Calculations on Ga_Ni in ilmenite NiTiO3 (1 in 8) with AM05 (remark: doubtful: it includes the strain energy of another functional's geometry) yield an energy of substitution of -2.5 eV.
Calculations on N_O (site 1 of 8) in SiO2 (space group P1) (1 in 16) with DFT-LDA (remark: doubtful: it includes the strain energy of another functional's geometry) yield an energy of substitution of 5.2 eV.
Calculations on Cl_Br in RbSn2AsBr2 (space group P-6m2) (1 in 8) with PET-OMat-S (machine-learned potential) yield an energy of substitution of -0.4 eV.
Calculations on In_Si in zinc-blende SiC (1 in 16) with GGA-PBE (remark: doubtful: it includes the strain energy of another functional's geometry) yield an energy of substitution of 4.3 eV.
With DFT-LDA, we obtain for Zn_Al in SbNi2AlO6 (space group R3) (1 in 4) (remark: doubtful: it includes the strain energy of another functional's geometry) an energy of substitution of 4.3 eV.
Calculations on O substituting for N (site 4 of 4) in alpha-Si3N4 (space group P31c) (1 in 16) with r²SCAN (remark: doubtful: it includes the strain energy of another functional's geometry) yield an energy of substitution of 1.7 eV.
Calculations on In substituting for Zn in ScZnAlO4 (space group R3m) (under -3% of biaxial strain in the (0001) plane (on the ordered crystal's own axes), 1 in 4) with AM05 (remark: doubtful: it includes the strain energy of another functional's geometry) yield an energy of substitution of 2.2 eV.
Calculations on F_C (site 3 of 3) in Hf2Ti4C3N3 (space group P1) (1 in 6) with GGA-PBEsol yield an energy of substitution of -2.2 eV.
With PBE+D3(BJ), we obtain for N_O (site 2 of 8) in Mg3Zn5O8 (space group Pm) (1 in 16) (remark: doubtful: it includes the strain energy of another functional's geometry) an energy of substitution of 4.4 eV.
Calculations on In substituting for W in TaWSe4 (space group P-6m2) (1 in 4) with DFT-LDA (remark: doubtful: it includes the strain energy of another functional's geometry) yield an energy of substitution of 3.5 eV.
Calculations on N_O (next to 1 Nb and 1 Ti) in Pb2TiNbO6 (space group P4/mmm) (1 in 18) with GGA-PBEsol (remark: doubtful) yield an energy of substitution of 2.7 eV.
Calculations on Cl substituting for Br in SbSBr (space group Pnma) (1 in 8) with MACE-MPA-0+D3(BJ) (machine-learned potential) yield an energy of substitution of -0.2 eV.